DFT results

DFT-PBEsol gives wurtzite GaN with Ge on 6.25% of the cation sites and compensating vacancies on 2.08% of the cation sites (stress-free, one quasi-random Ga44Ge3N48 cell) (remark: not checked against measurements) a longitudinal sound speed along c at open circuit of 7.84 km/s.
r2SCAN+rVV10 gives wurtzite GaN with 16.7% Lu on the cation sublattice ((0001) film at 0% biaxial strain, one quasi-random Ga40Lu8N48 cell) (remark: not checked against measurements) a longitudinal sound speed along c at open circuit of 6.69 km/s.
DFT-HSE06 predicts that wurtzite Zn₀.₆₇Mg₀.₃₃O with 8.33% Sr on the cation sublattice (stress-free, one quasi-random Zn28Mg16Sr4O48 cell) (remark: not checked against measurements) has a longitudinal sound speed along c at open circuit of 6.49 km/s.
DFT (LDA) gives wz-AlN with In on 25% of all cation sites, added plane by plane to adjacent (0001) layers (stress-free, Al36In12N48 cell) a longitudinal sound speed along c at open circuit of 9.14 km/s.
DFT-HSE06 gives wurtzite GaN with Li on 12.5% of the cation sites and Ti on 25% of the cation sites (stress-free, one quasi-random Ga30Ti12Li6N48 cell) (remark: not checked against measurements) a longitudinal sound speed along c at open circuit of 6.88 km/s.
DFT-r2SCAN predicts that wurtzite BeO with 41.7% Mg on the cation sublattice (stress-free, one quasi-random Be28Mg20O48 cell) (remark: not checked against measurements) has a longitudinal sound speed along c at open circuit of 9.45 km/s.